Simulation summary

bismuth magnesium oxide Bi2MgO6 (P42/mnm, #136) | r2SCAN+rVV10 | mean atomic volume: 13 Å^3/atom
Y2ScHf2Ge4 (P21/c) | r²SCAN | formation energy: -0.9 eV per atom
Zn2NH2F3(001) slab (Pmmn, #59) | r²SCAN | specific surface energy: 0.2 J m-2
CuRh2O4 (I41/amd) | r²SCAN | shear modulus μ: 48 GPa | E: 131 GPa
lithium mercury indium sulfide LiHg2InS4 (I-4, #82) | DD-r2SCANH with spin-orbit coupling | computed electronic band gap: 2.2 eV
calcium tungsten oxide CaW6O12 (R-3, #148) | r²SCAN | magnetic moment: 0.0 μB per atom
actinium tantalum oxide AcTaO4 (Cmc21, #36) | GGA-PBEsol | density ρ: 9.33 g/cm3 | energy relative to the most stable decomposition products: -78 meV per atom
intermetallic TaAu12 (Im-3, #204) | r²SCAN | formation energy: 0.0 eV per atom
Sc6AsS3 (P21/m, #11) | r²SCAN | density ρ: 3.72 g/cm3 | energy relative to the most stable decomposition products: 35 meV per atom | cohesive energy per atom: 5.16 eV per atom | density of states at the Fermi level: 0.57 per eV per atom
silver titanium tantalum sulfide AgTiTa6S14 (P63/m, #176) | r²SCAN | density ρ: 6.23 g/cm3 | energy relative to the most stable decomposition products: 23 meV per atom | cohesive energy per atom: 5.57 eV per atom | density of states at the Fermi level: 0.24 per eV per atom
beryllium titanium nitride Be5TiN4 (Pbcm, #57) | r²SCAN | magnetic moment: 0.0 μB per atom
Ba3Zr2S7 (Pnma) | r2SCAN+rVV10 | formation energy: -2.2 eV per atom